Simulation summary

compound & case & method & remark & log10 of the desorption rate constant in s⁻¹ (200 °C) & log10 of the desorption rate constant in s⁻¹ (300 °C) & log10 of the desorption rate constant in s⁻¹ (400 °C) \\
\hline
CH2ICHO on Ru(0001) & - & detailed balance with unit sticking on rev-vdW-DF2 & this method missed its lab check on binding energies; some starts fell apart, so it may be short-lived & -4.1 & -0.2 & 2.5 \\
CH3OH adsorbed on Si-terminated CoSi2(111) & - & detailed balance with unit sticking on optB88-vdW//rev-vdW-DF2 & the same calculation in rev-vdW-DF2 missed its lab check on binding energies & 10.8 & 11.6 & 12.2 \\
AlH2(Me-amd) adsorbed on Al-terminated θ-CuAl2(001) & Me-amd: N,N'-dimethylacetamidinate & detailed balance with unit sticking on rev-vdW-DF2 & this method missed its lab check on binding energies & -1.4 & 2.6 & 5.3 \\
CH3CCH adsorbed on Si-terminated PtSi(011) (axes b < a < c) & - & detailed balance with unit sticking on optB88-vdW//rev-vdW-DF2 & the same calculation in rev-vdW-DF2 missed its lab check on binding energies & -5.5 & -1.6 & 1.2 \\
N(CH3)3/CoAl(110) with mixed Al/Co termination & - & detailed balance with unit sticking on rev-vdW-DF2 & this method missed its lab check on binding energies & 7.6 & 9.1 & 10.2 \\
c-CH2CH2CH2CH2CH2 on CoSi(100) with mixed Co/Si termination & - & detailed balance with unit sticking on rev-vdW-DF2 & this method missed its lab check on binding energies & 9.7 & 10.7 & 11.5 \\
IrF5 on Ir(111) & - & detailed balance with unit sticking on optB88-vdW//rev-vdW-DF2 & the same calculation in rev-vdW-DF2 missed its lab check on binding energies & -20.5 & -13.7 & -9.0 \\
HiPr-amd adsorbed on Cu(111) & HiPr-amd: N,N'-diisopropylacetamidine & detailed balance with unit sticking on optB88-vdW//rev-vdW-DF2 & the same calculation in rev-vdW-DF2 missed its lab check on binding energies & 5.8 & 8.0 & 9.5 \\